Simulation summary

GGA-PBEsol run on B1 GeC, (0 0 1) face, 4.3 Å thick film finished: workfunction = 4.67 eV
GGA-PBE run on CuAg4Al in Pm finished: density of states within about 0.4 eV of the Fermi energy = 0.303 states/eV per atom, ΔH_mix relative to Cu₅Al (P2/m) and Ag₅Al (P2/m) = 51.35 meV per atom
r²SCAN run on TiNbO₄ in No. 65, (1 0 0) face, 9.9 Å thick film (remark: doubtful: it includes the strain energy of another functional's geometry) finished: E_surf = 0.98 J/m^2
GGA-PBEsol run on omega-Zr, (0001) face, 11.4 Å thick film finished: average distance from each atom to its closest neighbor = 2.947 angstrom, slab thickness between the outermost nuclei = 8.961 angstrom, shortest interatomic distance = 2.868 angstrom